Q: What does perturbation theory (r²SCAN) give for Ag2MgSiS4 [I-42m]?
A: The high-frequency dielectric constant ε∞ used in the AMSET calculation is 5.3.

Task: estimate the DFT (r2SCAN) result for Y6SbO12 [R-3].
Answer: largest atomic magnetic moment 0.16 Bohr magnetons, magnetization 0.05 T, spin polarization ratio at the Fermi energy (absolute value) 100 % and E(lowest non-FM order) − E(FM) 14 meV per magnetic atom

Task: estimate the DFT (r2SCAN) result for C16 Zr2Ni [I4/mcm].
Answer: bulk modulus K 123 GPa
Experimentally, Zr2Ni (I4/mcm) has a bulk modulus of 119 GPa (CuAl2 (C16) type, extrapolated to 0 K).

Q: What does r²SCAN+rVV10 give for InAlO3 [P63/mmc]?
A: The energy separation to the next conduction band at the CBM is 1.78 eV, the minimum splitting between the top two valence bands near the VBM is 0.12 eV, the effective hole mass mh* along the direction of smallest mass is 1.19 mₑ, the largest principal effective mass of holes is 3.06 mₑ, the splitting between the spin-up and spin-down valence band maxima is 0.00 eV and the VB1–VB2 splitting at the VBM is 0.53 eV.